Calculated properties

* Pd6In3Tl2Ga [Cmmm]: rev-vdW-DF2 (remark: doubtful: it includes the strain energy of another functional's geometry) formation enthalpy -0.34 eV atom⁻¹